Calculated properties

r²SCAN+rVV10 gives the (011) surface plane of calcium thiogallate [Cccm] a surface energy of 0.38 J/m².
r²SCAN+rVV10 predicts that the (112) surface plane of silicon diselenide [I-42d] has a surface energy of 0.72 J/m².
r2SCAN meta-GGA gives the (11-21) surface plane of YMgIn [P-62m] a surface energy of 1.09 J/m².
r²SCAN+rVV10 predicts that the (110) surface of cubic La2O3 [Ia-3] has a surface energy of 1.07 J/m².
r2SCAN meta-GGA predicts that the (10-11) surface of HfN [P63/mmc] has a surface energy of 2.33 J/m².
r2SCAN meta-GGA gives the (10-1) surface plane of Ag2InGaO4 [C2/m] a surface energy of 0.81 J/m².
r2SCAN meta-GGA predicts that the (0001) surface plane of TbCu3S3 [R-3] has a surface energy of 0.42 J/m².
r2SCAN meta-GGA predicts that the (100) surface plane of MnFeCo2 [Fm-3m] has a surface energy of 2.60 J/m².
r2SCAN meta-GGA gives the (11-20) surface of wurtzite ZnO [P63mc] a surface energy of 1.17 J/m².
r2SCAN meta-GGA gives the (112) surface plane of Fe3Zn [Cmmm] a surface energy of 2.09 J/m².
r²SCAN+rVV10 predicts that the (111) surface plane of Cu2ZnSiSe3S [Cm] has a surface energy of 0.64 J/m².
r2SCAN meta-GGA predicts that the (100) surface plane of B1 lanthanum bismuthide has a surface energy of 0.51 J/m².
r2SCAN meta-GGA gives the (110) surface of Ag2Au3Zn3 [Immm] (remark: perhaps lowered by a distortion) a surface energy of 0.98 J/m².
r2SCAN meta-GGA gives the (201) surface of ZrTi3C4 [Cmmm] a surface energy of 1.68 J/m².
r2SCAN meta-GGA predicts that the (211) surface plane of NaMg4Sn2 [P42/mnm] has a surface energy of 0.64 J/m².
r2SCAN meta-GGA predicts that the (010) surface of Li2Er2B2TeO10 [P21/c] has a surface energy of 0.86 J/m².